Computed values

NpNi4Hg [F-43m] by DFT (r2SCAN) -> nearest neighbours (Ni–Ni) 2.46 Å, nearest neighbours (Ni–Hg) 2.90 Å, nearest neighbours (Np–Ni) 2.90 Å
LaZnIn2 [Cmcm] by DFT (r2SCAN) -> states at the Fermi level 0.33 per eV per atom
CaPdAs [I4_1md] by DFT (r2SCAN) -> resistivity times mean free path along worst axis 27.3 ×10⁻¹⁶ Ω m²
CrRh9Ir2 [P4/mmm] by DFT (r2SCAN) -> formation energy -0.05 eV/atom
Heusler Co2MnSb by DFT (r2SCAN) -> shear modulus 89.5 GPa, Young's modulus 231 GPa, Poisson ratio 0.29, density 9.18 g/cm³, hydrostatic bulk modulus 182 GPa, universal anisotropy index 0.48
CoSF [P2/m] by DFT (r2SCAN) -> electron effective mass 1.30 m_e
La2RuAgIn [P21/m] by DFT (r2SCAN) -> colour CIELAB (L*) 79, colour CIELAB (a*) 1, colour CIELAB (b*) 1, colour CIELAB (C*) 2
C30H30HgN4 [P-1] by r2SCAN+rVV10 -> distance to the next valence band 0.01 eV
MgInSn6 [P4/mmm] by DFT (r2SCAN) -> interband ε2 (3 eV) 8.1, interband ε2 (5 eV) 1.6
LaAu4Al4 [P42/nmc] by DFT (r2SCAN) -> states at the Fermi level 0.38 per eV per atom
VAu [C2/m] by DFT (r2SCAN) -> volume 15.9 Å³/atom
RuBrCl6 [C2/c] by hybrid DFT (HSE06) -> computed band gap 1.51 eV
LiY5S8 [I-4] by DFT (r2SCAN) -> electron density of states mass 0.73 m_e, effective density of conduction states at 300 K 1.6e+19 per cm³, distance to the next conduction band 0.15 eV, hole mass 1.1 m_e, hole density of states mass 2.8 m_e, effective density of valence states at 300 K 1.2e+20 per cm³
Sc4CO2N [I4/mmm] by DFT (r2SCAN) -> absorption of a small sphere in water (400 to 700 nm) 16 μm²/μm³, absorption of a small sphere in water (700 to 1350 nm) 20 μm²/μm³
C10H22CoN4O16P4 [P-1] by r2SCAN+U+rVV10 -> electron density of states mass 15 m_e, effective density of conduction states at 300 K 1.4e+21 per cm³, distance to the next conduction band of its spin 0.24 eV, distance to the conduction bottom of the other spin 0.24 eV, hole density of states mass 14 m_e, effective density of valence states at 300 K 1.3e+21 per cm³
Ca3Al5 [P6_3/mmc] by DFT (r2SCAN) -> states at the Fermi level per eV per atom of its element (Ca 3d) 0.28, states at the Fermi level per eV per atom of its element (Al 3p) 0.27
HfTi3N4 [Pm-3m] by DFT (r2SCAN) -> nearest neighbours (Hf–N) 2.16 Å, nearest neighbours (Ti–N) 2.16 Å
Na3Ni2SnO6 [P-1] by hybrid DFT (HSE06) -> sizes of the largest moments within atomic spheres (Ni) 1.70 μB, sizes of the largest moments within atomic spheres (O) 0.13 μB
Rh12GaB6 [Im-3] by DFT (r2SCAN) -> bulk modulus 235 GPa
MgAu4In [Cmmm] by DFT (r2SCAN) -> formation energy -0.33 eV/atom
VWMoCr [F-43m] by DFT (r2SCAN) -> unscreened plasma energy of free electrons 5.83 eV, lowest plasmon 10.88 eV, sunlight absorbed by an opaque piece 38 %, daylight through a 10 nm film 14 %, mean interband ε2 from 800 to 2500 nm 35
ZrZn3 [P63/mmc] by DFT (r2SCAN) -> permittivity at 633 nm (ε1) -0.58, permittivity at 633 nm (ε2) 17
Na4Ce3HoS8 [R-3m] by DFT (r2SCAN) -> site moments without the 4f moments of Ho (Ce) 0.99 μB
Co2FeSi [P4/mmm] by DFT (r2SCAN) -> interband ε2 (0.5 eV) 18, interband ε2 (0.75 eV) 17, interband ε2 (1 eV) 14, interband ε2 (1.25 eV) 18, interband ε2 (1.5 eV) 16, interband ε2 (2 eV) 19